First-principles data

Crystal & Space group & Case & Theory & Computed HOMO-LUMO gap [eV] \\
\hline
M'-LuTaO₄ & #13 & gold replacing tantalum, 1 in 4 & MS2 & 2.027 \\
Ga3Al5N7P & P3m1 & Sc substituting for Al (site 1 of 5), 1 in 15 & r2SCAN & 0.000 \\